Simulation summary

Compound; Space group; Functional; Mixing energy relative to Cu2CdGeTe4 and Ag2CdGeTe4 in the I-42m structure [meV per atom]
CuAgCdGeTe4; I-4; r2SCAN-L; -0.180